compound	space group	system	functional	remark	total reaction energy per atom removed [eV]
(100) face of β-ZrF$_{4}$	-	reaction Zr* + 4 F* + 4 Hacac(g) → Zr vacancy + Zr(acac)4(g) + 4 HF(g) at a top Zr atom (originally bonded to 6 F), periodic surface cell, 1.54 nm² in area	rev-vdW-DF2//r2SCAN+rVV10	r2SCAN+rVV10 missed its lab check on which materials etch	3.00
HfF$_{4}$ surface with (100) orientation	-	reaction Hf* + 4 F* + CH3OH(g) → Hf vacancy + HfF3(OCH3)(g) + HF(g) at a top Hf atom (originally bonded to 6 F), periodic surface cell, 1.52 nm² in area	RPBE//r2SCAN+rVV10	r2SCAN+rVV10 missed its lab check on which materials etch	1.22
fluorinated α-Al$_{2}$O$_{3}$ (0001) surface with an F coverage of 15.3 nm⁻²	-	reaction Al* + 3 F* + 2 CH3CN(g) → Al vacancy + AlF3(CH3CN)2(g) at a top Al atom (originally bonded to 3 O and 3 F), periodic surface cell, 1.37 nm² in area	HSE06-D3(BJ)//r2SCAN+rVV10	not checked against measurements	2.76
bulk AlF3	R-3c	etch reaction AlF3(s) + 3 C2H6(g) → Al(C2H5)3(g) + 3 HF(g)	ωB97M-V//r2SCAN+rVV10	only r2SCAN+rVV10 has a lab check's verdict	9.33
amorphous-phase HfO$_{2}$, θ(F) = 6.7 nm⁻²	-	reaction Hf* + 4 F* + 4 Ga(NMe2)3(g) → Hf vacancy + Hf(NMe2)4(g) + 4 GaF(NMe2)2(g) at a top Hf atom (originally bonded to 5 F and 1 O), periodic surface cell, 1.19 nm² in area	RPBE//r2SCAN+rVV10	r2SCAN+rVV10 missed its lab check on which materials etch; one patch of a glass that a learned potential made; the surface is metastable, as it has a lower form	3.08
β-ZrF$_{4}$(100) with one ZrF$_{4}$ adunit	-	reaction Zr* + 4 F* + Zn(C2H5)2(g) → ZrF3(C2H5)(g) + ZnF(C2H5)(g) at the added Zr atom (originally bonded to 6 F), periodic surface cell, 1.54 nm² in area	r2SCAN+rVV10	this method missed its lab check on which materials etch	3.15
NiCl$_{2}$ surface with (10-14) orientation	-	reaction Ni* + 2 Cl* + H(Me2amd)(g) → Ni vacancy + NiCl(Me2amd)(g) + HCl(g) (Me2amd = N,N'-dimethylacetamidinate) at a top Ni atom (originally bonded to 5 Cl), periodic surface cell, 1.44 nm² in area	HSE06-D3(BJ)//r2SCAN+rVV10	r2SCAN+rVV10 missed its lab check on which materials etch	3.41
GaF$_{3}$ in its bulk form	R-3c	etch reaction GaF3(s) + NH3(g) → GaF3(NH3)(g)	r2SCAN+rVV10	-	1.19